First-principles data

We ran r²SCAN on interstitial H next to interstitial N in monoclinic HfO2 (space group P21/c) (charge 0, C1 symmetry, local vibrational mode: the 4th highest of 4, mainly a stretch of O-N) (remark: its lab check passed, but had no case like this) and found that its harmonic ¹⁴N → ¹⁵N isotope shift for the defect N atom is -14.9 cm^-1 and its harmonic wavenumber shift Δν for ¹⁸O-for-¹⁶O substitution at one oxygen atom 1.48 Å from the defect's nitrogen is -24.0 cm^-1. When a complex of C on a lattice site and the N interstitial in silicon (Si) (charge +1, Cs symmetry, local vibrational mode: the 2nd highest of 5) is calculated with r²SCAN, the harmonic ¹⁴N → ¹⁵N isotope shift for the defect N atom is -19.9 cm^-1.